{"formula": "Mo diffusion along the [12̄10] symmetric tilt boundary with a (101̄3) boundary plane in hcp Ru", "xc": "RPBE", "remark": "the same calculation in r2SCAN missed its lab check", "segregation energy from its most stable site in bulk Ru (negative if bound) [eV]": -0.23}
{"formula": "hydrogen interfacial diffusion at the coincidence-lattice interface of Ru(0001) against N-terminated TiN(111)", "case": "matched at 16:13 surface cells, rotated by 13.9°, TiN strained by 0.3% and 0.3%", "xc": "PBEsol", "remark": "the same calculation in r2SCAN missed its lab check; an idealized interface", "segregation energy from its most stable site in bulk Ru (negative if bound) [eV]": 0.01}